Computed values

[r²SCAN on HSE06 geometries] bixbyite In2O3 [Ia-3], interstitial F next to interstitial F, charge -1, spin 1/2, about C1 symmetry, nucleus: In with 6 O at 2.12 to 2.26 Å, 2.26 Å from the atom with the most spin (remark: the isotropic part lacks core polarization): isotropic ¹¹⁵In hyperfine coupling a = -63.7 MHz, axial ¹¹⁵In hyperfine coupling b (A∥ = a + 2b) = -2.01 MHz
[B3LYP-D4/C-PCM with no outer waters] aqueous [Si(C2O4)2(OH)2]²⁻, octahedral, singlet, ligand bound by 4 carboxyl O; ligand, in any protonation state: oxalate: shortest bond length from Si to the ligand's carboxyl O = 1.833 Å, longest bond length from Si to the ligand's carboxyl O = 1.873 Å, bond length from Si to hydroxide = 1.703 Å
[rev-vdW-DF2] RuO4 adsorbed at the bare (110) facet of RuAl, molecular adsorption, coverage 1.00 nm⁻² (remark: partly dissociated, with a bond stretched by over 18%; at best metastable, as a reacted form is lower in r2SCAN+rVV10): shortest bond from adsorbate Ru to surface Al = 2.35 Å
[a collision-limit estimate on r²SCAN-D4//PBE0-D3(BJ)] gas-phase reaction [Sn(OEt)4]2 → 2 Sn(OEt)4 (remark: not checked against measurements): log10 of an upper bound on the high-pressure rate constant in s⁻¹ (200 °C) = 5.0, log10 of an upper bound on the high-pressure rate constant in s⁻¹ (300 °C) = 7.8, log10 of an upper bound on the high-pressure rate constant in s⁻¹ (400 °C) = 9.7
[DFT-LDA] polar orthorhombic (Pca21) ZrO2, (011) film at +1% biaxial strain (remark: not checked against measurements): lattice constant a = 5.266 Å, lattice constant b = 5.015 Å, lattice constant c = 5.037 Å
[RPBE//rev-vdW-DF2] TiCp2 adsorbed on Si-terminated C54-TiSi2(111) (remark: the same calculation in rev-vdW-DF2 missed its lab check): formation energy (against Ti(s), CH4(g) and H2(g)) = 11.56 eV
[r²SCAN+rVV10] Mg-doped wurtzite ZnO with Mg on 66.7% of cation sites, σ = 0, monodomain, single SQS configuration, Mg32Zn16O48 (remark: not checked against measurements): elastic constant C11 = 206 GPa, elastic constant C12 = 115 GPa, elastic constant C13 = 104 GPa, elastic constant C33 = 164 GPa, elastic constant C44 = 51 GPa
[PBE0-D3(BJ)//ωB97X-D3(BJ)] the gas-phase dissociation Sc(OMe)2 → Sc(OMe) + OCH3 (remark: not checked against measurements): bond dissociation energy at 0 K = 4.58 eV
[r²SCAN+rVV10 with HSE06 band edges] 2H-WS2 [P63/mmc], Pd on W's site, in the growth that favours it most, with chemical potentials relative to the elements of -0.85 eV for Pd and -2.56 eV for W (remark: not checked against measurements): formation energy with Fermi level at valence band top (charge +1) = 3.14 eV, formation energy with Fermi level at valence band top (charge 0) = 3.23 eV, formation energy with Fermi level at valence band top (charge -1) = 3.96 eV, formation energy with Fermi level at valence band top (charge -2) = 5.36 eV, formation energy with Fermi level in mid gap = 3.17 eV
[HSE06 hybrid DFT] wurtzite ZnO [P63mc], Ni on Zn's site, in its lowest form at each charge (remark: a doubtful electronic state; it may have changed its form; not checked against measurements): change in formation energy at -2% biaxial strain in the (001) plane (charge 0) = -19 meV
[r²SCAN+rVV10] vacancy-compensated Al-doped Hf0.5Zr0.5O2 (monoclinic, P21/c) with 18.8% Al on cation sites and 4.69% vacancies on O sites, 0 GPa, Hf13Zr13Al6O61 quasirandom supercell, single configuration: mean static permittivity (at fixed strain) = 18.5, lowest principal static permittivity (at fixed strain) = 15.8, middle principal static permittivity (at fixed strain) = 19.3, highest principal static permittivity (at fixed strain) = 20.4
[B3LYP-D4/C-PCM with no outer waters] water-solvated [WO2F2(H2O)2] complex, singlet state, distorted octahedral geometry: O-H bond length of the most positive H = 0.973 Å, zero-point energy = 157.2 kJ/mol, coordination number of W = 6
[B2GP-PLYP-D3(BJ)//ωB97X-D3(BJ)] gas-phase dissociative ionization e⁻ + Sb(vinyl)3 → Sb(vinyl)2 + C2H3⁺ + 2 e⁻ (remark: not checked against measurements): thermochemical threshold energy at 0 K = 11.31 eV
[r²SCAN-D4//ωB97X-D3(BJ)] gaseous MoH, name: molybdenum monohydride (remark: not checked against measurements; a ground state's spin is unsure): adiabatic electron affinity = 0.36 eV, anion vertical detachment energy = 0.36 eV
[rev-vdW-DF2] cyclo[C(CH(CH3)2)CH2CH2CH(CH3)CHCH] adsorbed on Ru(10-15): net Bader charge on the adsorbate = -0.27 e, work function change on adsorption (one adsorbate per 1.69 nm²) = -0.64 eV, highest harmonic wavenumber of the adsorbate = 3025 cm-1
[r²SCAN+rVV10] B solute at the Rh(111)∥BLG coincidence-lattice interface, solute density one per 0.81 nm², 13:16 coincidence cell, 13.9° rotation, graphene strained by -1.6% and -1.6% (remark: not checked against measurements; an idealized interface, with no sites tried inside the graphene): segregation energy from an interstitial site in bulk Rh (negative if bound) (most stable site) = -0.49 eV